DFT (PBEsol) predicts that a (100) slab of CsS2SeTi in P-1 (21.5 Å film) has a computed electronic band gap of 0.85 eV.

HSE06 hybrid DFT gives Zn substituting for Co (site 1 of 2) in Y5Co2Si in Fmmm (1 in 8) a mean density of states in a window of roughly ±0.4 eV centred on EF of 0.653 states/eV per atom.

PET-MAD-S 1.6 (machine-learned potential) predicts that a neutral Ir vacancy in L12 ScIr3 in Pm-3m (32-atom cell, Sc-rich) has a formation energy E_f of 1.27 eV.

r2SCAN+SOC predicts that the (10-10) surface of La6In2Al in P-62m (14.6 Å film) has a surface energy γ of 0.85 J/m^2.

r2SCAN meta-GGA predicts that neutral H in an interstitial position (H_i) in NbO8Ti2W in Cmm2 (24-atom cell) has a largest displacement magnitude among host-lattice atoms of 0.317 Å.

PET-OMat-S+D3(BJ) (machine-learned potential) predicts that a neutral vacant As site (Va_As) in AlAs2B2P in Imm2 (30-atom cell, from the pure elements) has a formation energy E_f of 4.43 eV.

r2SCAN meta-GGA predicts that S substituting for O (S_O) (site 2 of 2) in a sheet of Br2CoO3Sb2 (1 in 12) (remark: not the ground state) has a lattice parameter along the a axis of 5.352 Å, a cell parameter along the b axis of 8.237 Å, a height difference Δz between the highest and lowest atoms of 6.327 Å, an average distance from the dopant site to its 3 nearest neighbors of 2.406 Å and an areal strain based on area per atom of 3.026 %.

DFT (PBEsol) gives a (10-10) slab of BaCoO8V2 in P-3 (4.5 Å film) an E_vac − E_VBM of 6.97 eV.

r2SCAN meta-GGA gives a neutral vacant H site (Va_H) in LiH3N3C3O3Cl in R3m (28-atom cell, from the pure elements) a formation energy E_f of 2.93 eV.

r2SCAN meta-GGA predicts that Ta3MoVSe10 in R3m has a mean density of states in a window of roughly ±0.4 eV centred on EF of 0.309 states/eV per atom, a spin polarisation in the vicinity of the Fermi level of -10.68 % and a largest single-site spin moment (m_max) of 1.173 μB.

r2SCAN meta-GGA gives a (101) slab of CGa2V6 in I4/mmm (4.4 Å film) a mean density of states in a window of roughly ±0.2 eV centred on EF of 1.227 states/eV per atom.

r2SCAN+SOC predicts that SeTeTlY in P-6m2 has a computed widest band gap in the vicinity of the Fermi level of 0.887 eV and a computed occupied-unoccupied gap of 0.887 eV.

BEEF-vdW predicts that a (100) slab of Cu2GeMgSe4 in I-42m (14.3 Å film) (remark: doubtful: it includes the strain energy of another functional's geometry) has a surface energy γ of 0.73 J/m^2.

HSE06 hybrid DFT predicts that Ta substituting for Nb (Ta_Nb) in MoNbW2 in Fm-3m (12.5% Ta) has a mean density of states in a window of roughly ±0.4 eV centred on EF of 0.375 states/eV per atom.

DFT (PBEsol) gives a (11-20) slab of GdPPt in P-6m2 (6.2 Å film) a mean density of states in a window of roughly ±0.2 eV centred on EF of 0.429 states/eV per atom, a spin polarisation in the vicinity of the Fermi level of -0.06 % and a largest single-site spin moment (m_max) of 6.942 μB.

HISS predicts that a (100) slab of In3Sn in I4/mmm (7.0 Å film) (remark: doubtful) has a mean density of states in a window of roughly ±0.2 eV centred on EF of 0.502 states/eV per atom.

r2SCAN meta-GGA predicts that Ag substituting for Ir (Ag_Ir) in Fe7Ir in P4/mmm (1 in 4) has a mean density of states in a window of roughly ±0.4 eV centred on EF of 0.639 states/eV per atom, a spin polarisation in the vicinity of the Fermi level of -50.54 %, a M_tot per cell of 78.87 μB and a largest single-site spin moment (m_max) of 2.938 μB.

HSE06 hybrid DFT gives Hf2PtNiSi2 in R3m a lattice parameter along the a axis of 4.186 Å, a c of 20.50 Å, a calculated density of 10.68 g/cm^3, a mean nearest-neighbour (NN) spacing of 2.517 Å and a mean Pt–neighbor distance (8 nearest neighbors) of 2.601 Å.

DFT-LDA predicts that Bi substituting for Se (Bi_Se) (site 4 of 4) in ordered CdSe0.5Te0.5 in Cm (1 in 8) (remark: doubtful: the moment doesn't fit the electron count, so bands are partly filled on this k-mesh) has a M_tot per cell of 0.879 μB and a largest single-site spin moment (m_max) of 0.164 μB.

r2SCAN meta-GGA gives a neutral vacant Mg site (Va_Mg) in CdMgSe3Zn in P3m1 (54-atom cell) a mean radial displacement of the defect's first coordination shell (positive outward) of -0.074 Å and a largest displacement magnitude among host-lattice atoms of 0.130 Å.

SevenNet-l3i5 (machine-learned potential) predicts that Ni6RhW in I4/mmm has a wavenumber of the lowest-lying optical phonon at the Brillouin zone centre (negative if imaginary) of 93.08 1/cm.

optB86b-vdW predicts that Sb substituting for Se (Sb_Se) (site 4 of 4) in S4Se4TaW3 in Cm (1 in 8) (remark: doubtful: it includes the strain energy of another functional's geometry) has a substitutional energy of 1.92 eV.

r2SCAN+D3(BJ) gives As substituting for S (As_S) (next to 3 Mo) in MoS4Ta in P-6m2 (1 in 16) a substitutional energy of 1.97 eV.

PET-MAD-S 1.6+D3(BJ) (machine-learned potential) predicts that a two-dimensional crystal of CdI3Li in C2/m (1 layer) has a cleavage energy of 0.21 J/m^2.